Calculations on a (001) slab of NbGaF6 (niobium gallium fluoride) (space group Fm-3m, no. 225) (9.0 Å thick layer) with DFT-LDA (remark: doubtful: it includes the strain energy of another functional's geometry) yield a surface energy σ of 0.03 J/m2.